Cd$_2$SnSiN$_4$ (Pc); MACE-MPA-0 (machine-learned potential) (remark: without LO-TO splitting); top optical phonon 750 cm-1
pyrochlore lutetium titanate; DFT (r2SCAN); volume 11.4 Å³/atom
tetrataenite (NiFe), +3% uniaxial strain along [001]; DFT (LDA); density of states within about 0.2 eV of the Fermi level 0.794 states/eV per atom; mean Fermi velocity 3.756 10⁵ m/s; spin polarisation near the Fermi level -7.07 %; largest spin moment on one atom 2.250 μB; energy relative to the unstrained cell 6.761 meV/atom; uniaxial stress, positive in tension 7.051 GPa; vs measured: unstrained Fe0.5Ni0.5 (alloy, Fm-3m): ordered moment = 2.54 μB (single crystal, for Fe, 300 K, disordered, neutron scattering)
Sr$_2$HfTiO$_6$ (I4/m); PW91; hole mass (harmonic mean over directions) 2.022 m_e
PbSi3CGe3 (Cm); LAK (remark: doubtful: it includes the strain energy of another functional's geometry); energy of formation 0.33 eV/atom
NbMoCo (Ima2); PW91 (remark: doubtful: it includes the strain energy of another functional's geometry); energy of formation -0.09 eV/atom
TiPdSi (F222), on the lattice of TiGeSi; DFT (r2SCAN); density of states within about 0.2 eV of the Fermi level 0.670 states/eV per atom
HfAuGe (P-62m), at 2 GPa; MACE-MPA-0 (machine-learned potential); volume 17.9 Å³/atom
ZnSiO3 (Ibam), +2.4% uniaxial strain along [001]; DFT (PBE); lattice constant a 9.438 Å; lattice constant b 10.79 Å; lattice constant c 5.665 Å; density 3.258 g/cm³; mean distance to the nearest neighbour 1.706 Å; shortest distance from Si to its first shell of neighbours 1.635 Å; vs measured: unstrained ZnSiO3 (ilmenite, R-3): density = 5.253 g/cm³ (X-ray density, powder X-ray diffraction)
Nb$_2$CIn MAX phase (P6$_3$/mmc); DFT (PBEsol); density of states within about 0.2 eV of the Fermi level 0.436 states/eV per atom
CaCd2As2 (P-3m1), +1.5% biaxial strain in the (0001) plane; PBE0; calculated smallest direct gap 1.374 eV
Zn2Ni3O5 (R-3m), spins ferromagnetic; LAK; largest spin moment on one atom 1.715 μB